Simulation summary

AgSO4 [I-4] by DFT (r2SCAN) → energy above the ground-state hull 20 meV atom⁻¹, energy of cohesion 3.86 eV/atom, density ρ 4.19 g/cc
BaZn2Hf2O7 [I4/mmm] by r2SCAN shifted to the HSE06 gap → threshold energy for direct absorption of 1 per micrometer 5.23 eV, computed optical absorption onset relative to E_g 0.60 eV, threshold energy for direct absorption of 10 per micrometer 5.97 eV, α_dir(589 nm) 0.00 per μm, photovoltaic efficiency limit of a 0.5 μm film from direct optical transitions 0.0 %
Ti3Mo3Ga2 [Pmm2] by DFT (r2SCAN) → Ti 3d orbital occupancy per atom 2.9, Ti 3d-band center vs. E_F (occupied states) -1.49 eV, Mo 4d orbital occupancy per atom 5.4, Mo 4d-band center vs. E_F (occupied states) -2.11 eV, Ga 4s orbital occupancy per atom 1.1, Ga 4s-band center vs. E_F (occupied states) -7.19 eV
RhIr4 [R-3m] by DFT (r2SCAN) → d_NN(Ir–Ir) 2.71 Å, Rh–Ir nearest-neighbor distance 2.71 Å